Simulation summary

| Formula | Case | Method | Remark | Nearest-neighbor distance from the molecule's Ru to inhibitor H [Å] | Height of the precursor's Ru relative to the undisturbed layer's topmost non-H atom [Å] | net Bader charge of the adsorbed molecule [e] |
|---|---|---|---|---|---|---|
| bare Cu(111) | RuO4 adsorbed on a full inhibitor layer of aniline (bound by aniline → C6H6N* + ½ H2; 5.4 per nm²), less one molecule per cell,, 1.48 nm² cell | r2SCAN+rVV10 | it binds more strongly between the inhibitors; the adsorbed precursor is ionized, so this holds only at about one per cell | 2.98 | 1.4 | -0.43 |
| bare (100) face of TiN | bis(cyclopentadienyl)ruthenium adsorbed on a full inhibitor layer of butanethiol (bound by BuSH → C4H9S* + ½ H2; 5.6 per nm²), A = 1.78 nm² per cell | r2SCAN+rVV10 | the reference layer relaxed to a lower form | 3.16 | 3.6 | 0.01 |